DFT results

## a free-standing (110) film of 6 cation layers cut from tetragonal (P42/nmc) Hf0.5Zr0.5O2, indexed on a 3.6 × 3.6 × 5.2 Å cell, Hf and Zr in alternate planes, with 1 × (O replaced by NH) on each face per 26 Å² cell
one-shot HSE06 on r2SCAN+rVV10 orbitals and geometries results
remark: not checked against measurements; the bare film is only metastable; it may have no barrier to the lower form; only metastable
energy change from the bare film (per O replaced by NH, taking up NH3 and giving off H2O, negative if favorable): 0.826 eV